Q: What does r2SCAN give for CsKIrF6 (P312, no. 149)?
A: The local magnetic moment on Ir is 0.53 μB and the local magnetic moment on F is 0.04 μB.